r2SCAN gives BaSrSn in F-43m (temperature: 300) a κ_L,c(300 K) from DFT (r2SCAN) + phonon BTE of 2.15 W/(m K). r2SCAN gives ZnBe31O32 in P-43m (temperature: 300) a κ_L,c(300 K) from DFT (r2SCAN) + phonon BTE of 97.55 W/(m K).